{"compound": "Te4Se5", "space_group": "P1", "system": "ordered P1 structure with 22% unlike-atom pairs", "method": "PBE+D3", "remark": "doubtful: it includes the strain energy of another functional's geometry", "energy relative to the P1 order with 89% unlike pairs [meV/atom]": 33.93}